When Si: silicon with 4 Si added, in charge state +2, structure 7d0ed7 is calculated with PBEsol, the ΔE vs. initial structure is -0.79 eV.

We ran PBEsol on HfO2: the (−111) surface of monoclinic HfO2 with 5 F and 1 H added, and 2 O removed, structure e02c72 and found that its ΔE vs. initial structure is -1.63 eV.